First-principles data

crystal  symmetry  theory  mean electron effective mass [electron masses]
AuKC2  No. 131  HSE06  0.33